DFT results

wurtzite GaN (P63mc), vacancy of Ga next to a vacancy of N, charge +2, spin 1, about Cs symmetry, nucleus: Ga with 4 N at 1.87 to 1.97 Å, 4.67 Å from the atom with the most spin
functional: HSE
remark: the isotropic part lacks core polarization
isotropic hyperfine parameter a(⁶⁹Ga): -10.9 MHz
dipolar hyperfine coupling T(⁶⁹Ga) (A∥ = A_iso + 2T): 0.86 MHz